Within G0W0 from r2SCAN (with r2SCAN's spin-orbit coupling added), Cd4OS3 (Pmn21) is found to have a calculated least direct gap by G0W0 with spin-orbit coupling of 1.94 eV and a calculated excess of the least direct gap over the band gap by G0W0 with spin-orbit coupling of 0.00 eV. BaTi4O9 (Pmmn) was studied in G0W0 from r2SCAN (with r2SCAN's spin-orbit coupling added), where its calculated least direct gap by G0W0 with spin-orbit coupling equals 4.90 eV and its calculated excess of the least direct gap over the band gap by G0W0 with spin-orbit coupling equals 0.22 eV. Within G0W0 from r2SCAN (with r2SCAN's spin-orbit coupling added), Be2Pb2AsP3 (C2) is found to have a calculated least direct gap by G0W0 with spin-orbit coupling of 0.78 eV and a calculated excess of the least direct gap over the band gap by G0W0 with spin-orbit coupling of 0.17 eV. β-berlinite (AlPO4) was studied in G0W0 from r2SCAN, where its calculated least direct gap by G0W0 with spin-orbit coupling equals 9.47 eV and its calculated excess of the least direct gap over the band gap by G0W0 with spin-orbit coupling equals 0.01 eV.